DFT results

* full-Heusler Fe2TaAl in Fm-3m, temperature: 600, bands: hse06, doping: 21: Boltzmann transport at a constant relaxation time (r2SCAN's bands fitted to HSE06's, with spin-orbit coupling) S (p-type, 10²¹ cm⁻³, 600 K, constant τ) 91 μV/K, m*_cond (p = 10²¹ cm⁻³, T = 600 K) 0.62 m_e, Nv*K* at 600 K for a hole density of 10²¹ cm⁻³ 4.2, (S²σ)_max for hole doping (CRTA, τ = 10 fs, T = 600 K) 36.6 μW/(cm K²), maximum p-type power factor along the best axis at 600 K (τ = 10 fs) 36.6 μW/(cm K²), ratio of the maximum p-type power factor along the best axis to the worst-axis power factor at the same carrier concentration and 600 K 1.0
* LuInS2 in R-3m: r2SCAN+rVV10 shear elastic modulus 29 GPa, Young's modulus of elasticity 74 GPa
* CaFeSbO5 in C2/c: r2SCAN+U largest local moment 3.77 μ_B, magnetization 0.00 T, FM stabilisation energy against the most favourable competing order -19 meV per magnetic atom
* ScZr2B4C in R-3m: DFT (r2SCAN) shear elastic modulus 204 GPa, Young's modulus of elasticity 466 GPa
* MgMnO3 ilmenite: r2SCAN+U (remark: without scattering by spins) a-axis lattice thermal conductivity κ_lat at 300 K (r2SCAN+U, phonon BTE) 24.46 W/mK, lattice contribution to the thermal conductivity along b at 300 K (Peierls–Boltzmann equation, r2SCAN with a Hubbard U correction) 24.46 W/mK, κph ∥ c (300 K, BTE, r2SCAN with Hubbard U) 18.34 W/mK, lattice thermal conductivity along the most conductive direction at 300 K (BTE, r2SCAN+U) 24.46 W/mK, κl,avg (300 K, isotopically pure, BTE, r²SCAN+U) 22.73 W/mK
* AgGe2P3 in Cmc21: Meep, on r2SCAN with the gap of HSE06 wire-grid polarisation extinction ratio for 365 nm light 39.5 dB, transmission of the wire grid at 365 nm 61 %
* ZnAl2SiN4 in Pmc21: DFT (r2SCAN) heat of formation -1.30 eV/atom
* Co3Ir in Pm-3m: DFT (r2SCAN) largest local moment 2.14 μ_B, magnetization 1.69 T, abs(P(EF)) 55 %, FM stabilisation energy against the most favourable competing order 148 meV per magnetic atom
* Rb4Hf4Ge3O16 in P1: r2SCANh net magnetic moment μ 0.00 μB per atom
* LiBiS2 in I41/amd: DFT (r2SCAN) shear elastic modulus 36 GPa, Young's modulus of elasticity 87 GPa
* TaWO5 in C2/c: r2SCAN+U cell volume per atom 12.2 Å³/atom
* FeAlN2 in Pna21: r2SCAN, quasi-harmonic to first order Grüneisen γ (300 K, r²SCAN) 0.66, r2SCAN thermal pressure coefficient at 300 K 1.68 MPa/K
* K2InGaSn4 in I-42d: DFT (r2SCAN) D_calc 4.99 g/cm³, formation energy with respect to competing phases 1 meV per atom, atomization energy per atom 2.76 eV/atom
* MgGa2As2Se4 in R-3m: r2SCAN+rVV10 cell volume per atom 23.9 Å³/atom
* LiGd3W3SiO16 in P-4: DFT (r2SCAN) heat of formation -2.95 eV/atom
* copper(II) tungstate (CuWO4) in P-1: r2SCAN+U heat of formation -1.69 eV/atom
* Sr3Al2O6 in R3c: hybrid DFT (HSE06) net magnetic moment μ 0.00 μB per atom
* Ta2Os3IrZn2 in P4/mmm: DFT (r2SCAN) net magnetic moment μ 0.00 μB per atom
* TlGaAl2S5 in Pna21: DFT (r2SCAN) net magnetic moment μ 0.00 μB per atom
* NiMn2GaO6 in P1: r2SCANh heat of formation -1.90 eV/atom
* Pd3Zn4(001) in Immm: DFT (r2SCAN) work function 3.37 eV
* aluminum antimonate (AlSbO4) in P2/c: r2SCAN with independent particles and G0W0's gap Abbe number Vd 62.9, polarization anisotropy of the absorption onset 0.59 eV, ε∞ (IPA) 3.34, photovoltaic efficiency limit for an absorber thickness of 500 nm 0.0 %, α at λ = 589 nm 0.00 per μm
* K8Bi3Ta5O24 in Pm-3m, start: r²SCAN, carriers: electrons: G0W0 from r2SCAN, with spin-orbit coupling where it matters, at 300 K G0W0 electron density-of-states effective mass 0.44 m_e
* Ta5Mo4B2 in Cmmm: DFT (r2SCAN) bulk elastic modulus 258 GPa